First-principles data

Compound	Symmetry	Case	experiment	Theory	Remark	Calculated bandgap energy [eV]
FePtNi6	Cmcm	+1.5% biaxial strain in the (010) plane	-	PBE	-	0.00
S5SeW3	No. 8	under biaxial strain of +2% in the (001) plane	-	GFN1-xTB (tight binding)	-	1.37
InN	F-43m	-	band gap = 0.61 eV (zincblende, direct)	HSE06	-	0.36
BaCaO6Ti2	No. 38	-	-	HSE06	-	3.56
DyTh	No. 221	-	-	PBEsol+U	not the ground state; doubtful: the cell isn't fully relaxed	0.00
GeN4Si2	No. 11	-	-	vdW-DF	-	4.01
Cu3Al	Pmmn	+1% biaxial strain in the (010) plane, other dimensions held	-	PBEsol	-	0.00
Mg5ZnO6	C2/m	+1.5% shear strain between [001] and [010]	-	HSE06@PBE	-	5.48